Q: What does r²SCAN+rVV10 give for wurtzite-type GaN with lanthanum substituted on 16.7% of the cation sites ((0001) growth plane, -3% biaxial strain, disorder represented by a single quasi-random Ga<sub>40</sub>La<sub>8</sub>N<sub>48</sub> supercell) (remark: not checked against measurements)?
A: The c-axis longitudinal acoustic velocity with piezoelectric stiffening is 7.09 km/s.

Q: What does r²SCAN+rVV10 give for the reaction Ca* + 2 F* + 2 Hacac(g) → Ca vacancy + Ca(acac)2(g) + 2 HF(g) at a top Ca atom (originally bonded to 7 F) on (111) CaF<sub>2</sub> (1.52 nm² surface cell) (remark: this method missed its lab check on which materials etch)?
A: The overall reaction energy, normalized per atom removed is 5.39 eV.